When GaAlSb$_2$ (gallium aluminum antimonide) [P-4m2] is calculated with DFT (r2SCAN), the volume per atom is 29.2 Å^3/atom.
When AuAl3 [Cmcm] (no spin) is calculated with DFT (r2SCAN), the volume per atom is 17.8 Å^3/atom.